Crystal, Symmetry, System, Method, Result
wurtzite GaN, P63mc, "Mn_Ga–Li_Ga complex, charge 0, spin 1, about Cs symmetry", DD-PBE0 on HSE06 geometries, total net spin on gallium atoms 0.10 electrons; total net spin on lithium atoms 0.00 electrons; total net spin on manganese atoms 2.05 electrons; total net spin on nitrogen atoms -0.15 electrons
β-Ga2O3, C2/m, "Zn on Ga's site next to interstitial Li, charge +2, spin 1, on the Ga site with 4 O at a mean 1.84 Å, about Cs symmetry", hybrid DFT (HSE06), total net spin on gallium atoms -0.04 electrons; total net spin on lithium atoms 0.01 electrons; total net spin on oxygen atoms 2.04 electrons; total net spin on zinc atoms 0.00 electrons